* Rb5Fe2CrO6 (I-42d): PBE+U formation energy -1.58 eV/atom
* BeTe (F-43m): DFT (r2SCAN) volume 22.7 Å³/atom